Q: What does HSE06-D3(BJ)//r2SCAN+rVV10 with a ωB97M-V cluster correction give for the etch step (*O)3TiF + HF(g) → (*O)2TiF2···*OH (HF adding across the Ti-O back bond; Ti in place of the reacting Si atom) on α-cristobalite SiO2(101) with 4.9 single silanols per nm² (1.63 nm² cell) (remark: not checked against measurements)?
A: The E_ads of the reactant (negative if bound) is -0.41 eV and the product energy relative to the separated reactants is -0.49 eV.

Task: estimate the r2SCAN+rVV10 result for AlCl3 on H-terminated diamond(100)-(2×1), one H per dimer atom (coverage 0.99 per nm², intact).
Answer: E_def,surf 0.01 eV, energy cost of distorting the adsorbate from its free geometry to its adsorbed geometry 0.07 eV, interaction energy of the deformed adsorbate and surface -0.55 eV, nonlocal correlation contribution to the adsorption energy (dispersion) -0.32 eV, change in zero-point energy upon adsorption 0.01 eV and ω_max of the adsorbate (harmonic) 605 cm⁻¹